Computed values

r2SCAN run on Cr2Mn2Ir3Pt(112) slab (P-4m2, no. 115) finished: surface energy σ = 2.18 J/m²
r2SCAN run on BaBi2O5 (Cmcm), (112) surface finished: surface energy σ = 0.38 J/m²
r2SCAN run on Fe3Ni(310) slab (P4/mmm, no. 123) finished: surface energy σ = 2.58 J/m²
PBEsol run on Ba6Tc5O18(0001) slab (R-3m, no. 166) finished: surface energy σ = 0.47 J/m²
r2SCAN run on Be19B2C9 (R3m), (0001) surface finished: surface energy σ = 1.35 J/m²
r2SCAN+rVV10 run on SnReCl6(11-26) slab (P-31c, no. 163) finished: surface energy σ = 0.14 J/m²
r2SCAN run on Zn2GeS4 (I-4), (103) surface (remark: may be polar) finished: surface energy σ = 0.64 J/m²
r2SCAN run on Ta24Os5Au3 (Im-3), (310) surface finished: surface energy σ = 3.13 J/m²
r2SCAN+rVV10 run on SrHfSe3(131) slab (Cmcm, no. 63) finished: surface energy σ = 0.72 J/m²
r2SCAN run on SrYMgZr2N5(0001) slab (R3m, no. 160) (remark: may be polar) finished: surface energy σ = 1.66 J/m²
r2SCAN run on Sn4Ge(017) slab (Imma, no. 74) finished: surface energy σ = 0.72 J/m²
r2SCAN+U run on MnFe2O4(110) slab (Imma, no. 74) finished: surface energy σ = 0.98 J/m²